* amorphous oxide with a metal composition of In:Ga:Zn = 2:3:1, In atom (bonded to 6 O; 2.64 Å from the defect) at interstitial H (charge +1; as a hydroxyl; nearest metals Ga at 2.6 Å, In at 2.6 Å, Ga at 2.7 Å, In at 2.8 Å and In at 3.0 Å): HSE06 on r2SCAN geometries (remark: such values missed their lab check, which had only other elements; a learned potential made the glass) quadrupole coupling C_Q of ¹¹⁵In 201 MHz
* amorphous In2O3 (a-In2O3), In atom (bonded to 6 O; 3.95 Å from the defect) at an O vacancy holding one H (charge +1; as H on metal; the missing O was bonded to 3 In; nearest metals In at 2.1 Å, In at 2.3 Å, In at 3.1 Å, In at 3.7 Å and In at 3.9 Å): DFT-r2SCAN (remark: such values missed their lab check, which had only other elements; a learned potential made the glass; includes a lasting rearrangement of the glass) quadrupole coupling C_Q of ¹¹⁵In -325 MHz, field-gradient asymmetry η 0.40
* amorphous InGaZnO4 of low density (5.53 g/cm³), In atom (bonded to 5 O at 2.09 to 2.21 Å), defect-free, quenched sample 7: HSE06 on r2SCAN geometries (remark: such values missed their lab check, which had only other elements; a learned potential made the glass) quadrupole coupling C_Q of ¹¹⁵In -134 MHz
* amorphous oxide with a metal composition of In:Ga:Zn = 2:1:1, In atom (bonded to 5 O and 1 H; to 6 O without the defect; 1.83 Å from the defect) at interstitial H (charge -1; as H on metal; nearest metals Zn at 1.6 Å, In at 1.8 Å, In at 3.2 Å, In at 3.4 Å and Ga at 3.5 Å): DFT-r2SCAN (remark: such values missed their lab check, which had only other elements; a learned potential made the glass; usually not the lowest form at this charge; includes a lasting rearrangement of the glass) quadrupole coupling C_Q of ¹¹⁵In -124 MHz, field-gradient asymmetry η 0.71